Tungsten at an interstitial site in monoclinic HfO$_2$ [P2$_1$/c] (charge 0) was studied in r2SCAN (remark: such values missed their lab check, which had only other elements; the ground state's spin is unsure; the frozen core may make Hf's shifts 10 to 20% too large), where its initial-state ΔE$_B$(Hf 4f), defective minus perfect crystal, for a single atom 2.6 Å from the defect centre (lower signed value of 2 site types there) equals -0.87 eV, its initial-state Hf 4f core-level binding energy shift relative to the pristine crystal for an atom 2.6 Å from the defect center (higher value of 2 inequivalent site types at that distance) equals -0.64 eV, its initial-state ΔE$_B$(Hf 4f), defective minus perfect crystal, for a single atom 2.8 Å from the defect centre (lower signed value of 2 site types there) equals -0.46 eV, its initial-state Hf 4f core-level binding energy shift relative to the pristine crystal for an atom 2.8 Å from the defect center (higher value of 2 inequivalent site types at that distance) equals -0.29 eV, its initial-state chemical shift of the hafnium 4f binding energy for one atom 3.0 Å from the centre of the defect, referenced to the perfect lattice equals -0.33 eV and its initial-state chemical shift of the hafnium 4f binding energy for one atom 3.2 Å from the centre of the defect, referenced to the perfect lattice equals 0.17 eV.